Simulation summary

DFT (PBEsol) predicts that the band of the antisymmetric N-H stretch of weakly hydrogen-bonded NH2 bonded to Si (5 modes per cell) at the reacting site before the step N-MoF5* + N2H4 → N-MoF4(NHNH2)* + HF (earlier: MoF6 binds at N-H and loses F as HF; one surface proton had also moved) on (0001)-oriented β-Si₃N₄ with 6.0 NH₂ and 6.0 NH surface species per nm² (1.5 nm² cell) (remark: not checked against measurements) has an out-of-plane IR intensity per cell of 34 km/mol.

r2SCAN meta-GGA gives substitutional Co on Mo sites at the (114)[1-10] symmetric tilt grain boundary of C11b-MoSi₂ (substituting on the most compressed Mo site, one solute atom per 0.81 nm²) (remark: not checked against measurements) a segregation energy relative to a substitutional site in bulk MoSi₂ (negative = favorable segregation) of -0.11 eV.